Computed values

Calculations on a substitutional Sb impurity at the Ge site (site 2 of 8) in Co3Ni5Ge8 (cobalt nickel germanide) [Pm] (on 1 of 16 sublattice sites) with PBEsol yield a density of states within about 0.4 eV of the Fermi level of 0.383 states/eV per atom.